Crystal & Space group & Case & Method & Remark & Result \\
\hline
Y$_5$Ir$_3$ & #193 & r2SCAN-relaxed structure & LAK + Boltzmann transport with a constant mean free path & the same calculation in r2SCAN missed its lab check; the structure isn't fully relaxed; the mean Hall coefficient's sign depends on the scattering that is assumed & ordinary R$_H$ at 295 K (H ∥ a, low-field limit, negative if electron-like) -5.01 ×10⁻¹⁰ m³/C; low-field ordinary R$_H$ (295 K, H ∥ c) 1.58 ×10⁻¹⁰ m³/C; ordinary R$_H$ at 295 K (low-field limit, directional average, negative if electron-like) -2.81 ×10⁻¹⁰ m³/C \\
Ni$_{13}$Ga$_9$ & #12 & r²SCAN geometry, b < c < a setting & r²SCAN with spin–orbit coupling + Boltzmann transport with a constant relaxation time & the same calculation in r2SCAN missed its lab check on Hall coefficients for a constant mean free path & ordinary R$_H$ at 295 K (low-field limit, directional average, negative if electron-like) -0.004 ×10⁻¹⁰ m³/C \\
CaPtGa & Pnma & r2SCAN structure, axes b < a < c & r²SCAN + Boltzmann transport with a constant relaxation time & this method missed its lab check on Hall coefficients for a constant mean free path; the mean Hall coefficient's sign depends on the scattering that is assumed; so anisotropic that a polycrystal's value can lie far from the mean & ordinary R$_H$ at 295 K (H ∥ a, low-field limit, negative if electron-like) 2.16 ×10⁻¹⁰ m³/C; ordinary Hall coefficient R$_0$ at 295 K in a weak field parallel to b (negative for electron-like carriers) -0.838 ×10⁻¹⁰ m³/C; low-field ordinary R$_H$ (295 K, H ∥ c) 0.874 ×10⁻¹⁰ m³/C; ordinary R$_H$ at 295 K (low-field limit, directional average, negative if electron-like) 0.733 ×10⁻¹⁰ m³/C \\
PtBi2 & Pbca & r2SCAN structure, axes a < b < c & r²SCAN with spin–orbit coupling + Boltzmann transport with a constant relaxation time & the same calculation in r2SCAN missed its lab check on Hall coefficients for a constant mean free path; without dispersion, so weakly bound layers or chains may lie too far apart & ordinary R$_H$ at 295 K (H ∥ a, low-field limit, negative if electron-like) -13.5 ×10⁻¹⁰ m³/C; ordinary Hall coefficient R$_0$ at 295 K in a weak field parallel to b (negative for electron-like carriers) -83.5 ×10⁻¹⁰ m³/C; low-field ordinary R$_H$ (295 K, H ∥ c) -30.7 ×10⁻¹⁰ m³/C; ordinary R$_H$ at 295 K (low-field limit, directional average, negative if electron-like) -42.6 ×10⁻¹⁰ m³/C \\
Sc$_3$SnC & #221 & r2SCAN-relaxed structure & LAK + Boltzmann transport with a constant mean free path & the same calculation in r2SCAN missed its lab check & ordinary Hall coefficient R$_0$ in the weak-field limit at 295 K (negative for electron-like carriers) -3.80 ×10⁻¹⁰ m³/C \\
α-Mg & - & r2SCAN-relaxed structure & r²SCAN + Boltzmann transport with a constant relaxation time & this method missed its lab check on Hall coefficients for a constant mean free path; a component's sign depends on the scattering that is assumed & ordinary R$_H$ at 295 K (H ∥ a, low-field limit, negative if electron-like) 0.033 ×10⁻¹⁰ m³/C; low-field ordinary R$_H$ (295 K, H ∥ c) -0.021 ×10⁻¹⁰ m³/C; ordinary R$_H$ at 295 K (low-field limit, directional average, negative if electron-like) 0.015 ×10⁻¹⁰ m³/C \\
SrCd$_2$ & #74 & r2SCAN-optimized geometry with lattice parameters a < b < c & r²SCAN with spin–orbit coupling + Boltzmann transport with a constant mean free path & the same calculation in r2SCAN missed its lab check & ordinary R$_H$ at 295 K (H ∥ a, low-field limit, negative if electron-like) -2.20 ×10⁻¹⁰ m³/C; ordinary Hall coefficient R$_0$ at 295 K in a weak field parallel to b (negative for electron-like carriers) 2.44 ×10⁻¹⁰ m³/C; low-field ordinary R$_H$ (295 K, H ∥ c) 0.809 ×10⁻¹⁰ m³/C; ordinary R$_H$ at 295 K (low-field limit, directional average, negative if electron-like) 0.352 ×10⁻¹⁰ m³/C \\
orthorhombic CuS & #63 & r2SCAN-optimized geometry with lattice parameters a < b < c & HSE06 + Boltzmann transport with a constant mean free path & the same calculation in r2SCAN missed its lab check; so anisotropic that a polycrystal's value can lie far from the mean & ordinary R$_H$ at 295 K (H ∥ a, low-field limit, negative if electron-like) 3.74 ×10⁻¹⁰ m³/C; ordinary Hall coefficient R$_0$ at 295 K in a weak field parallel to b (negative for electron-like carriers) 4.00 ×10⁻¹⁰ m³/C; low-field ordinary R$_H$ (295 K, H ∥ c) 6.55 ×10⁻¹⁰ m³/C; ordinary R$_H$ at 295 K (low-field limit, directional average, negative if electron-like) 4.76 ×10⁻¹⁰ m³/C \\